Calculations on Cs₂KInCl₄ (cesium potassium indium chloride) (P2/m, no. 10) with HSE06 hybrid DFT yield a computed electronic band gap of 4.05 eV.

Calculations on K₃ClBr₂ (P-3m1, no. 164) with DFT (PBEsol) yield a computed electronic band gap of 4.43 eV.